First-principles data

[RPBE] Au diffusion along the coincidence interface between Rh (111) and the Al-terminated (0001) face of α-Al2O3, lattices matched 3:1 by surface cells, in-plane rotation 30°, Al2O3 lattice strained to fit by -2.2% and -2.2% (remark: the same calculation in r2SCAN missed its lab check; an idealized interface; the cell's two interfaces act on each other across the thin layer): diffusion barrier of the Au_RhV_Rh pair along [-101] = 1.60 eV, diffusion barrier of the Au_RhV_Rh pair along [1-21] = 1.60 eV